Calculated properties

| Crystal | Symmetry | System | Functional | Calculated smallest direct gap [eV] |
|---|---|---|---|---|
| cesium mercury gallium fluoride (CsHgGaF6) | P312 | - | DFT (LDA) | 3.037 |
| Mg2Cd4Se5S | P1 | - | r2SCANh | 2.280 |
| MgSc2GeO6 | P-6m2 | - | DFT-HSE06 | 3.053 |
| sodium magnesium antimonide (NaMgSb) | P4/nmm | -2% uniaxial strain parallel to [110] | WC | 1.151 |